{"formula": "HgBeSe2", "sg": "Pna21", "case": "at 300 K", "xc": "DFT (r2SCAN)", "third-order anharmonic force in classically sampled thermal configurations as a percent of the harmonic force": 22, "% of heat-carrying phonon scattering from 4ph processes": 20, "100 × κC/(κP + κC)": 11}